ordered Ga₀.₆Al₀.₄As₀.₂Sb₀.₈ (Imm2), [100], [001] shear strain component = +2.25% / PBE0 / calculated band gap 1.59 eV
Zn₆SeTe₅ (P3m1), -2% [11̄00] uniaxial strain / GGA-PBEsol / average lateral strain 0.574 %
Si₂CrMo₂N₅ (R3m) / HSE06 hybrid DFT (remark: not the ground state) / total magnetic moment per atom 0.26 μ_B/atom
cubic lanthanum aluminate / GGA-PBEsol (remark: doubtful) / reciprocal of the direction-averaged inverse hole effective mass 0.892 m_e
ordered Al₀.₅In₀.₅P₀.₅As₀.₅ (R3m), +0.8% biaxial strain parallel to (112̄0) / GFN1-xTB (tight binding) / E_strain 0.777 meV per atom / half-trace of the in-plane stress tensor (compression negative) 0.763 GPa
ordered Al₁.₅Ga₀.₅O₃ (R32), R32 ordering, 39% unlike pairs / GGA-PBEsol (remark: doubtful: it includes the strain energy of another functional's geometry) / formation enthalpy -2.77 eV per atom
RbPb₂I₅ (I4/mcm), under biaxial strain of +2.25% in the (110) plane, other dimensions fixed / PBE+D3(BJ) / E_strain 4.240 meV per atom / half-trace of the in-plane stress tensor (compression negative) 0.755 GPa
LuGaO₃ (P6₃/mmc), lattice parameters set to LuAlO₃ values / GGA-PBE / electron band mass 0.33 m_e
Ag₂In₂GeS₆ (Cc) / r2SCAN+rVV10 / electron band mass 0.23 m_e
IrRhCo2 (Cm), +2% uniaxial strain along [010] / GGA-PBEsol / total magnetic moment per atom 0.66 μ_B/atom
GeZn₂O₄ (I4̄2m) / GGA-PBE / formation enthalpy -1.51 eV per atom
K2NiF4-type Sr₂ZrO₄, ε = -2.4% along [001], all other strain components zero / HSE06@PBE / calculated Eg^dir 5.152 eV
SbFeO₃ (R3m), +0.75% [0001] uniaxial strain / r2SCAN meta-GGA / a 5.627 Å / c-axis length 7.174 Å / ρ_calc 5.712 g/cm³ / ⟨dNN⟩ 1.940 Å / smallest first-neighbour distance of iron 1.918 Å / longest Fe bond length in the first coordination shell 1.918 Å
Li₆NBr₃ (I4/m), starting from the monoclinic Cm structure / GW (G₀W₀@PBE) / calculated Eg^dir 3.845 eV
KLaTi2O6 (P4/mmm), +1.5% uniaxial strain along [100] / PET-OMat-S (machine-learned potential) / E_strain 1.951 meV per atom / tension-positive uniaxial stress 3.376 GPa
ordered Mg₀.₅Zn₀.₅O (P3m1), under biaxial strain of +2.4% in the (0001) plane, other dimensions fixed / GGA-PBE / static dielectric constant ε0 8.7